Simulation summary

At the HSE06 level, Mg7Ti10N18 (#5) shows a computed minimum vertical gap between the valence and conduction bands of 1.80 eV.
At the r²SCAN level, Ti4Co7Si6 (#229) shows a modulus of rigidity (G) of 131 GPa and an E of 325 GPa.
At the r²SCAN level, the Be2BPN4 (110) surface (#7) shows a γ_surf of 1.61 J/m2.
At the r2SCAN+U level, MgCoO3 (#2) shows a total magnetic moment per atom of 0.00 μB per atom.
At the HSE06+D3 level, LiAlSn2S4 (#2) shows a mean atomic volume of 21.5 Å³ per atom.
At the HSE06 level, rosiaite-type strontium metaantimonate shows a Nv*K* (electrons, HSE06) of 1, a me* (HSE06, lightest direction) of 0.37 m₀, a maximum eigenvalue of the electron effective mass tensor at the HSE06 level of 0.56 m₀, an assured Nv*K* for electrons (HSE06) of 1, an assured electron density-of-states effective mass (HSE06) of 0.42 m₀ and a min[E_CB2(k) − E_CB1(k)] for k near the CBM (HSE06, up to 5 eV) of 3.06 eV.
According to r²SCAN, Zr3TiC2N2 (R-3m) has a modulus of rigidity (G) of 178 GPa and an E of 431 GPa.
At the r²SCAN level, Be2TiN2 (#194) shows a mean atomic volume of 7.6 Å³ per atom.
According to r²SCAN, Rb2LiAlF6 (#225) has a computed minimum vertical gap between the valence and conduction bands of 8.66 eV.
According to r²SCAN, Ti6TaPd9 (P4mm) has a compression modulus of 178 GPa.
According to HSE06, Ba4Sr5Mn8TiO27 (#160) has a computed minimum vertical gap between the valence and conduction bands of 3.66 eV.
At the r2SCAN+rVV10 level, Al3IrS6 (#9) shows a formation energy of -0.99 eV/atom.
At the r2SCAN+U+rVV10 level, Mo2Re2O13 (#36) shows a mean atomic volume of 12.8 Å³ per atom.
At the r²SCAN level, the MgAl2Ta2WN6 (010) surface (#63) shows a γ_surf of 2.57 J/m2.
According to HSE06, arsenic trioxide (#56) has a computed band gap of 3.94 eV. In experiments on As2O3 (monoclinic, P21/c), the band gap is 4.0 eV.
At the r2SCAN+U level, CdSn4S8 (#216) shows a ρ of 4.44 g/cm^3, a formation energy ΔEcp relative to the most competing phases of 90 meV/atom and a Fermi-level density of states of 0.46 per eV per atom.
According to r2SCAN+D4, tetragonal bismuth oxychloride (#129) has a ρ of 7.70 g/cm^3 and a formation energy ΔEcp relative to the most competing phases of -112 meV/atom. When it is measured, the density is 7.72 g/cm³ (288 K).
At the r²SCAN level, Sr5Pb3F (#140) shows a mean atomic volume of 33.8 Å³ per atom.
At the r²SCAN level, GaAl3Sb4 (#121) shows a total magnetic moment per atom of 0.00 μB per atom.
At the r²SCAN level, Nd4Si2PO8Cl (P21/m) shows a mean atomic volume of 15.4 Å³ per atom.
According to r2SCAN+U, Ba2YFeO5 (#14) has a compression modulus of 79 GPa.
According to r2SCAN+rVV10, the Cs6TlPb5Br18 (012) surface (#2) (remark: may be polar) has a γ_surf of 0.28 J/m2.
According to HSE06, Ba2ZnO2Cl2 (Cmce) has a computed minimum vertical gap between the valence and conduction bands of 4.50 eV and a computed electronic band gap Eg with SOC included of 4.49 eV.
According to r²SCAN, Ba2Gd2Co6B6Br (I4/mmm) has a mean specific surface energy of the Wulff polyhedron of 0.67 J/m2, a proportion of the equilibrium particle surface occupied by the dominant facet type of 71 %, a flatness of the equilibrium crystal shape of 5.22, a crystal elongation from the Wulff construction of 1, a sphericity (Wulff construction) of 0.61 and an energy of formation for a particle 5 nanometres in size of -0.440 eV/atom.
At the r2SCAN+rVV10 level, Sc2BiTe (Pbcm) shows a formation energy of -1.12 eV/atom.
According to r²SCAN, Rb2Zn2ThSe3S2 (#63) has a modulus of rigidity (G) of 14 GPa and an E of 35 GPa.
According to the study of adsorption in HSE06 (starting from r2SCAN's structures), the (100) surface of AgAlGeS4 (I-4) (slab: large) has a CO adsorption energy (HSE06) of -0.30 eV.
According to HSEsol, AcAg16Ga8Al7Se32 (#81) has a total magnetic moment per atom of 0.00 μB per atom.
According to PBEsol, LaY5W4Sb2O24 (P2) has a compression modulus of 131 GPa.
According to HSE06+D3, GeAsS3Cl (#147) has a computed band gap of 3.40 eV.
At the r2SCAN+U level, ilmenite-type MnSnO3 (R-3) shows a formation energy of -1.98 eV/atom.
At the r2SCAN+rVV10 level, Bi4SbS7 (#8) shows a formation energy of -0.34 eV/atom.